Computed values

With mBEEF, we obtain for a neutral carbon vacancy defect (Vac_C) (site 2 of 2) in Nb₂CN (space group P3m1) (32-atom supercell) a DOS near EF (about ±0.4 eV) of 0.383 states/eV per atom.